TaTiGe2 (P4/mmm) by DFT (PBE) → energy of formation -0.2 eV per atom
Sn4Se5Te3 (Pm) by rev-vdW-DF2 → energy of formation -0.2 eV per atom
TlCu2LaBa2O7 (Pmm2) by DFT (PBEsol) → energy of formation -1.9 eV per atom
SnO2 (tin dioxide) (I4/mmm) by LAK (remark: doubtful: it includes the strain energy of another functional's geometry) → energy of formation -1.5 eV per atom [measured: SnO2 (tetragonal, P42/mnm): formation enthalpy -577.6 kJ/mol (298.15 K)]